| Crystal | Space group | System | Theory | Remark | Result |
|---|---|---|---|---|---|
| bixbyite indium oxide | Ia-3 | Sb substituting for In (Sb_In), In position of site symmetry S6, defect charge +2, electron-phonon scattering not included | HSE06 (partly with r2SCAN force constants) + T-matrix and Boltzmann transport | the same calculation in r2SCAN missed its lab check on dopants that give free carriers; the defect's scattering is probably a little low | threshold defect concentration (lowering the lattice thermal conductivity at 300 K by 10%) 2.7e+20 cm⁻³ |
| (111) superlattice composed of the perovskites SrTiO3 and CaZrO3 | - | layers alternately 1 and 1 cation planes thick, stress-free, Pc space group | r2SCAN+rVV10 | not checked against measurements | share of O in the valence band edge 0.95; share of Ti in the conduction band edge 0.75; share of Zr in the conduction band edge 0.17; share of O in the conduction band edge 0.05 |
| monoclinic InGaZnO4 (IGZO) | P2/m | vacancy–Al complex (V_O–Al_Ga), cation-ordered model, O sublattice site surrounded by 1 Ga + 3 In at 2.15 Å on average, spin moment 1 μB at charge +1 and 0 μB at charge 0, higher-energy local minimum at charge 0 | HSE06 + one-dimensional multiphonon theory | one charge is never the lowest (negative U); the pair isn't bound at some charges; near or past the s-wave limit, so it only shows fast capture; such values missed their lab check badly, and real capture can be far faster | direct multiphonon capture cross-section at 300 K (electron capture at charge +1) 3.3e-14 cm²; direct multiphonon capture cross-section at 150 K (electron capture at charge +1) 5e-15 cm²; direct multiphonon capture cross-section at 450 K (electron capture at charge +1) 6.6e-14 cm²; direct multiphonon capture coefficient at 300 K (electron capture at charge +1) 7.7e-07 cm³/s; activation energy of the capture cross-section near 300 K (electron capture at charge +1) 0.06 eV |
| Ga-Zn-O in the amorphous phase (Ga:Zn at. ratio 2:1) | - | Ga atom (neighbours O at 1.83, 1.91, 1.92, 1.99 and 2.16 Å; nearest metal Ga at 2.84 Å; 4.91 Å from the defect) at an O vacancy (charge +1; the missing O was bonded to 2 Ga and 1 Zn; nearest metals Ga at 1.4 Å, Ga at 1.8 Å, Zn at 2.6 Å, Ga at 3.5 Å and Zn at 3.6 Å) | LAK on r2SCAN geometries | a learned potential made the glass; this form is never the stable one in HSE06 | net s spin on the atom (in its PAW sphere) 0.001 electrons; net p spin on the atom (in its PAW sphere) 0.001 electrons; net d spin on the atom (in its PAW sphere) 0.001 electrons |
| tetragonal (P42/nmc) ZrO2 with Ba on 6.25% of the cation sites and compensating vacancies on 3.12% of the O sites | - | clamped to the polar phase's (111) plane at +2% biaxial strain, in its own lowest orientation, one quasi-random Zr30Ba2O62 cell | LDA | not checked against measurements; the tetragonal cell is distorted, and is tetragonal only on average | mean optical permittivity 5.45 |
| the reaction CH3C(C)CH3* → CH3C(C)CH2* + H* on Rh(111) | - | - | harmonic transition-state theory on RPBE//rev-vdW-DF2 | - | log10 of the forward rate constant in s⁻¹ (200 °C) 4.8; log10 of the forward rate constant in s⁻¹ (300 °C) 6.2; log10 of the forward rate constant in s⁻¹ (400 °C) 7.2; log10 of the backward rate constant in s⁻¹ (300 °C, per site at unit coverages) 7.4 |
| BuSH adsorbed on TiN(111), with a full layer of O in the places of the next N | - | undissociated, 1.08 molecules/nm² | rev-vdW-DF2 | an idealized termination | shortest bond from adsorbate S to surface Ti 2.71 Å |
| cubic AlP (aluminum phosphide) | F-43m | 1/2[110](001) slip, cut between adjacent atomic planes with a spacing of 1.37 Å | PBEsol on r2SCAN geometries | not checked against measurements | unstable stacking fault energy (relaxed only along the normal) 2346 mJ/m² |
| an isolated pair of neutral Cr and La atoms | - | lowest electronic state found, classical scattering by the repulsive part of the potential, by centre-of-mass energy | scalar-relativistic r2SCAN | not checked against measurements | momentum-transfer cross section (at 100 eV) 4.17 Å²; momentum-transfer cross section (at 300 eV) 2.69 Å²; momentum-transfer cross section (at 1000 eV) 1.48 Å²; momentum-transfer cross section (at 3000 eV) 0.782 Å² |
| gas-phase ion-pair formation e⁻ + MoCpCl(CO)2 → MoCpCl(CO)⁻ + CO⁺ + e⁻ | - | - | B2GP-PLYP-D3(BJ)//ωB97X-D3(BJ) | not checked against measurements; a ground state's spin is unsure | thermochemical threshold energy at 0 K 14.08 eV |
| AlN (wurtzite), Ca content 4.17% and Ta content 2.08% of cation sites | - | σ = 0, single SQS configuration, Al45Ca2TaN48 | GGA-PBEsol | the same calculation in r2SCAN+rVV10 missed its lab check | optical permittivity perpendicular to c 4.74; optical permittivity along c 4.99 |
| bare β-Ga2O3(010) | - | C atom (in C2H3O2; bonded to 2 O and C) of reacted acetic acid (split into C2H3O2 (on Ga) and H (on O)), coverage 0.73 per nm² | r2SCAN+rVV10 | the surface is metastable, as it has a lower form; other products may be lower | shortest bond length C-O 1.26 Å; longest bond length C-O 1.28 Å; bond length C-C 1.49 Å; height above the adsorbate-free surface's top heavy atom 2.2 Å |